Calculated properties

Crystal & Space group & Functional & Remark & Highest-frequency Γ mode without LO–TO splitting [cm⁻¹] \\
\hline
Hg2SSe & R3m & r2SCAN & without LO-TO splitting & 240 \\